Task: estimate the HSE06+D3(BJ) result for a 2D sheet of TaCoTe₂ (P2₁/c) (2-layer stack).
Answer: vacuum work function 4.6 eV

Task: estimate the PBEsol result for Sc₂IrPt (110) (P4/mmm) (thickness t = 4.5 Å).
Answer: vacuum work function 3.7 eV